1. gaseous Si(CH3)3(OC(CF3)(CHC(CF3)(O))): PBE0-D3(BJ) d_max(C-O) 1.30 Å, shortest C–C bond 1.350 Å, length of the longest C-C bond 1.55 Å, d_min(C-F) 1.320 Å, d_max(C-F) 1.34 Å